Calculated properties

r2SCAN+SOC gives L21 Ni2NbAl (remark: not checked against measurements; the lattice has imaginary phonons at 295 K in one or more functionals) a product ρλ of resistivity and mean free path (constant mean free path) of 12.6 ×10⁻¹⁶ Ω m².
DD-PBE0 on HSE06 geometries predicts that the point defect Mn_{Ga} in InGaZnO4 (P2/m, monoclinic) (Ga and Zn ordered in rows, charge +1, spin 3/2, about Cs symmetry, nucleus: Mn with 5 O at 1.78 to 2.02 Å, part of the defect and with the most spin) (remark: transition-metal guests' couplings missed their lab check; the orbital term is left out, and may be large) has an isotropic ⁵⁵Mn hyperfine coupling a of -118 MHz and an axial ⁵⁵Mn hyperfine coupling b (A∥ = a + 2b) of -9.66 MHz.
optB88-vdW//r2SCAN+rVV10 gives the reaction MoO2Cl2 → MoO2Cl2* (between the inhibitors) at a full inhibitor layer of pivalic acid (bound by tBuCOOH → C5H9O* + O* + ½ H2; 2.6 per nm²) on bare Mo(110) (1.54 nm² cell) (remark: not checked against measurements; the inhibitors move aside, over an unknown barrier) a reaction energy (from the separated reactants to the adsorbed products) of -2.01 eV.
B2GP-PLYP-D3(BJ)//ωB97X-D3(BJ) gives the gas-phase dissociative electron attachment e⁻ + Zr(SiH3)Cl3 → Zr(SiH3)Cl2 + Cl⁻ (remark: not checked against measurements) a thermochemical threshold energy at 0 K of 1.68 eV.